We ran DFT (PBE) on an atomically thin sheet of BiSb$_{3}$Te$_{6}$ and found that its electron affinity χ is 4.42 eV.
When a sheet of Zr2S3Se (+1.6% biaxial strain in its plane) is calculated with r2SCAN meta-GGA, the electron affinity χ is 5.74 eV.
When a sheet of BSb is calculated with WC, the electron affinity χ is 4.15 eV.
We ran WC on an atomically thin sheet of lead(II) oxide (PbO) (+2.4% in-plane uniaxial strain perpendicular to the shortest lattice vector) and found that its electron affinity χ is 2.12 eV.
When an atomically thin sheet of CuSbBr$_{4}$ is calculated with AM05, the electron affinity χ is 4.17 eV.
We ran LAK on an atomically thin sheet of AgBiCl$_{4}$ and found that its electron affinity χ is 4.65 eV.
When an atomically thin sheet of InSbSeTe$_{2}$ is calculated with HSE03 (remark: doubtful: the step to a band edge, which was taken from another method's bands, may not hold here), the electron affinity χ is 4.24 eV.
We ran HSE06 hybrid DFT on a sheet of SnSe and found that its electron affinity χ is 3.21 eV.
When an atomically thin sheet of Ge$_{2}$PBr (biaxially strained in plane by -2%) is calculated with optB88-vdW, the electron affinity χ is 4.41 eV.
When an atomically thin sheet of InBiSTe$_{2}$ is calculated with DFT (PBE) (remark: doubtful), the electron affinity χ is 5.38 eV.
When an atomically thin sheet of BiSbSe$_{3}$ is calculated with DFT-LDA (remark: doubtful), the electron affinity χ is 5.04 eV.
We ran LAK on an atomically thin sheet of GeInSbTe$_{4}$ (remark: doubtful) and found that its electron affinity χ is 4.81 eV.
We ran SCAN on a sheet of Bi2Te3 and found that its electron affinity χ is 4.49 eV.
We ran r²SCAN+rVV10 on an atomically thin sheet of ZrTiSnS$_{6}$ and found that its electron affinity χ is 5.70 eV.
When an atomically thin sheet of bismuth chloride (BiCl$_{3}$) (-1.6% in-plane uniaxial strain perpendicular to the shortest lattice vector) is calculated with DFT-LDA, the electron affinity χ is 4.51 eV.
We ran HSE06 hybrid DFT on an atomically thin sheet of ordered MoS$_{1.5}$Se$_{0.5}$ (biaxially strained in plane by +2%) (remark: doubtful) and found that its electron affinity χ is 4.59 eV.
When an atomically thin sheet of GeSSe (biaxially strained in plane by -1.5%) is calculated with DFT (PBE) (remark: doubtful), the electron affinity χ is 5.82 eV.
We ran DFT (PBEsol) on an atomically thin sheet of germanium telluride (GeTe) and found that its electron affinity χ is 3.46 eV.
We ran DFT-LDA on an atomically thin sheet of molybdenum disulphide (MoS$_{2}$) (in the MoSe$_{2}$ lattice) and found that its electron affinity χ is 4.94 eV.
When an atomically thin sheet of CaH$_{4}$ZnO$_{4}$ (biaxially strained in plane by -0.5%) is calculated with HSE06@PBE, the electron affinity χ is 1.25 eV.
We ran DFT (PBE) on an atomically thin sheet of ScSbSeTe$_{2}$ (remark: doubtful) and found that its electron affinity χ is 4.07 eV.
When an atomically thin sheet of In$_{5}$GaSe$_{6}$ is calculated with PBE+rVV10L (remark: doubtful), the electron affinity χ is 4.24 eV.
We ran DFT (PBEsol) on an atomically thin sheet of SnPt$_{2}$Te$_{6}$ and found that its electron affinity χ is 4.37 eV.
When an atomically thin sheet of germanium monosulfide (GeS) is calculated with r2SCAN meta-GGA, the electron affinity χ is 3.28 eV.